Compound; Symmetry; Method; Result
hexagonal B1 Bi1 O3; No. 186; r2SCAN+rVV10; "ρ 7.20 g/cm³; formation energy ΔEcp relative to the most competing phases 68 meV atom⁻¹; E_coh 5.42 eV/atom"
monoclinic Ge2 Ru1 Tb2; No. 12; DFT-PBE; "ρ 8.91 g/cm³; formation energy ΔEcp relative to the most competing phases -5 meV atom⁻¹; total DOS at the Fermi energy 0.64 per eV per atom"